DFT results

Al2AuCa (space group Cmcm), In incorporated on the Al sublattice, 1 out of 16 / PET-OMAD-S (machine-learned potential) / substitution energy E_sub 0.09 eV
Pt3La2As (space group Fmmm), P incorporated on the As sublattice, 1 out of 6 / PBEsol / substitution energy E_sub -0.46 eV
SnPd7P2 (space group Fmmm), Au incorporated on the Pd sublattice (12-fold site), 1 out of 21 / optPBE-vdW / substitution energy E_sub 0.80 eV
PdPt3Ca2Si4 (space group C222), Sb incorporated on the Si sublattice (site 2 of 3), 1 out of 12 / HSE06 / substitution energy E_sub 0.91 eV